Calculations on the reaction AsH2C(CH3)3(g) → AsHC(CH3)3* + H* (dissociative adsorption) at two neighbouring atoms of a step's edge (bare Si and bare Si) on stepped silicon (001)-(2×1) surface, nonrebonded SB edge structure, all other surface sites capped by H (lateral cell area of 4.73 nm²) with HSE06-D3(BJ)//r2SCAN+rVV10 (remark: not checked against measurements) yield a reactant adsorption energy (negative if bound) of -1.42 eV and an energy of reaction, from isolated reactants to product of -2.74 eV.
With rev-vdW-DF2//r2SCAN+rVV10, we obtain for the reaction O-HfCl2(OH)* + H2O → O-HfCl(OH)2* + HCl (co-reactant's ligand exchange; following O-H* + HfCl4 → O-HfCl3* + HCl and then O-HfCl3* + H2O → O-HfCl2(OH)* + HCl; the grafted Hf is bonded to one O and one OH of the surface) on silanol-terminated SiO2(101) in the α-cristobalite structure, αOH = 4.9 OH/nm² (single silanols only) (lateral cell area of 1.63 nm²) (remark: not checked against measurements) a reactant adsorption energy (negative if bound) of -0.84 eV, an overall reaction energy, from separated reactants to separated products of 0.27 eV, an energy of the adsorbed products relative to the separated reactants, before desorption of -0.05 eV and a product desorption energy of 0.32 eV.